With LAK, we obtain for RuPd3Al4 (Im-3m) (remark: doubtful: it includes the strain energy of another functional's geometry) a mixing energy relative to PdAl and RuAl in the Pm-3m structure of -27.94 meV atom⁻¹.

Calculations on Ru3PdAl4 (Im-3m) with LAK (remark: doubtful: it includes the strain energy of another functional's geometry) yield a mixing energy relative to PdAl and RuAl in the Pm-3m structure of -63.82 meV atom⁻¹.